Simulation summary

GaN (P63mc) with Sc on 2.78% of the Ga sites (1.2×10²¹ cm⁻³), periodic array of neutral dopants, at the undoped r2SCAN lattice, no spin-orbit coupling by TASK on r2SCAN geometries (remark: not checked against measurements) -> mean energy E_d − E_v of the Sc-derived d level within the conduction band 5.51 eV, onset of the Sc d band within the conduction band, measured from the valence band top 5.20 eV, highest energy of the Sc d manifold in the CB relative to the VB edge 5.93 eV, fractional occupancy f of the Sc d resonance in the conduction band 0.0 %, Sc site-projected character of the CB-resonant Sc d state 55 %